{"compound": "BaFeO3", "space_group": "R-3m", "method": "r2SCAN+U", "energy of formation [eV/atom]": -2.20}